RPBE predicts that Ni$_2$MgGe$_2$ (001) (space group Cmcm) (slab: large) has an adsorption energy of CH by RPBE of 2.94 eV.